r2SCAN+rVV10 gives a full inhibitor layer of phenylphosphonic acid (bound by PhPO3H2 → PC6H6O3* + ½ H2) on TiN(100) (clean surface) (A = 1.78 nm², θ = 4.5 molecules nm⁻²) (remark: its electronic state is in doubt) an E_vac − E_F of 2.82 eV.